Computed values

formula & symmetry & method & result \\
\hline
body-centered cubic Pb & - & r²SCAN & formation energy from the elements 0.04 eV/atom \\
hexagonal LiMnBr3 & P6_322 & r2SCAN+U+rVV10 & largest altermagnetic band splitting 0.31 eV; average altermagnetic (AM) splitting of opposite-spin bands 0.038 eV; energy by which the lowest altermagnetic ordering is favored over its best non-AM competitor 6.4 meV per magnetic atom \\
rhombohedral Sr3ICl5 & R3m & HSE06+D3 & calculated lowest direct bandgap 5.70 eV; mass per unit volume 3.46 g/cm3 \\
rhombohedral ZnMn3O6 & R3 & r²SCAN & mass per unit volume 5.51 g/cm3; atomization energy per atom 4.80 eV/atom \\
cubic CrSeCl & F-43m & GGA-PBE & max. atomic moment 2.87 μB; μ_0M_s 0.00 T; energy of the lowest non-ferromagnetic order relative to the ferromagnetic state -10 meV per magnetic atom \\
EuPtBi & P63mc & r²SCAN & volume 25.5 Å³ per atom \\
rhombohedral Sc2W5Be4C9 & R-3m & r²SCAN & volume 9.6 Å³ per atom \\
orthorhombic Cs2AgIBr2 & Pnma & an optimally tuned hybrid (PBE-based) & tuned fraction of short-range exact exchange 48.2 %; spatial spread of the Wannier orbital on which the hybrid functional is tuned 2.76 Å² \\